Q: What does HSE06 hybrid DFT give for an O vacancy near the interface of SiO2 on Si0.75Ge0.25(001) strained to Si (0.7 Å into the amorphous SiO2 from interface 2, at a site bonded to 2 Si) (remark: one site in one model; one charge is only metastable; this method missed its lab check; includes rebonding)?
A: The vertical transition level relative to the valence band maximum of Si₀.₇₅Ge₀.₂₅, q = +1 → 0 is 0.97 eV, the E_relax after vertical transition (+1 → 0) is 2.71 eV and the configuration coordinate displacement ΔQ for the +1/0 transition is 11.1 amu^½ Å.

Task: estimate the ωB97X-D3(BJ) result for gaseous SiCl3(OtBu)⁺ (doublet, cation of: (tert-butoxy)trichlorosilane).
Answer: ∠(Cl–Si–O)_max 108 deg

Task: estimate the HSE06 hybrid DFT result for an O vacancy near the interface of amorphous SiO2 on amorphous InGaZnO4 (6.4 Å into the amorphous InGaZnO4 from interface 1, at a site bonded to 1 Ga + 1 In + 1 Zn) (remark: one site in one model; one charge is only metastable; the glass itself may hold the carrier; a nearby site is lower; a lower state of another sort isn't counted; a lower structure may be missing; this method missed its lab check; includes rebonding).
Answer: configuration coordinate displacement ΔQ for the +2/0 transition 19.5 amu^½ Å

Q: What does r2SCAN meta-GGA give for an In atom (bonded to 5 O; to 6 O without the defect; 3.55 Å from the defect) at an O vacancy holding two H (charge 0; as two H on metals; the missing O was bonded to 2 Ga and 1 Zn; nearest metals Ga at 1.7 Å, Ga at 1.9 Å, Zn at 3.4 Å, In at 3.9 Å and Ga at 4.1 Å) in low-density amorphous structure of InGaZnO₄ at 5.24 grams per cubic centimetre (remark: not checked against measurements; a learned potential made the glass; with the core hole its sign may differ)?
A: The initial-state contribution to the In 1s binding energy shift from the average over In atoms in the defect-free film is 0.45 eV and the initial-state indium 1s core-electron binding energy minus that of the same atom without the defect is -0.06 eV.

Task: estimate the HSE06-D3(BJ)//r2SCAN+rVV10 result for the reaction Zr(hfac)4* → Zr vacancy + Zr(hfac)4(g) at a top Zr atom (originally bonded to already come out onto the surface, 6.4 Å from its site, and has 6 F) on F-covered monoclinic ZrO₂(1̄11), 18.0 F atoms/nm² (in a rebuilt form of the surface, 1.33 nm² cell) (remark: not checked against measurements; crowded by its periodic images; the surface has many rebuilt forms, and lower ones may exist; the surface is metastable, as it has a lower form).
Answer: E_des(etch product) 1.83 eV

Q: What does DD-r2SCAN give for a S-for-O substitution (SO) in alpha-Al₂O₃ (net spin 0 μB at charge +4 and 1 μB at charge +3) (remark: it has rearranged away from the named sites; one charge is never the lowest (negative U); an unsure charge correction; such values missed their lab check)?
A: The vertical photoluminescence energy for electron capture at charge +4 is 3.06 eV, the Franck-Condon photoionization energy for electron release from charge +3 is 8.52 eV, the vertical photoluminescence energy for hole capture at charge +3 is 1.63 eV and the vertical optical transition energy for hole ionization at q = +4 is 7.08 eV.

Q: What does r2SCAN meta-GGA give for R3m-phase InGaZnO₄ doped on the Ga site at Ce/(Ce + Ga) = 11.1 at.% (1.4×10²¹ Ce atoms/cm³) (crystal with Ga and Zn in separate layers, periodic array of neutral dopants, at the undoped r2SCAN lattice, no spin-orbit coupling) (remark: not checked against measurements; dopant states pin the Fermi level, so the carrier count is an estimate)?
A: The doping-induced conduction band edge shift ΔEc for the lowest split level (majority spin) is 0.076 eV, the spectral weight carried by the lowest component of the split majority-spin conduction band edge is 80 %, the energy shift upon doping of the second-lowest majority-spin level of the split conduction band minimum is 0.892 eV and the spectral weight of the second-lowest level into which the conduction band edge splits (majority spin) is 11 %.

Q: What does HSE06 hybrid DFT give for B on N's site in InAl7N8 (Cm) (an ordered alloy, on the 2a site with 4 Al neighbours at a mean 1.94 Å, with the pure elements as reservoirs) (remark: not checked against measurements)?
A: The defect formation energy at mid-gap is 6.53 eV, the stable charge state q at midgap EF is 0.00 e, the energy of formation for net charge +4 with the electron chemical potential at the VBM is 0.59 eV, the energy of formation for net charge +1 with the electron chemical potential at the VBM is 4.72 eV, the energy of formation for net charge 0 with the electron chemical potential at the VBM is 6.53 eV and the energy of formation for net charge -1 with the electron chemical potential at the VBM is 9.10 eV.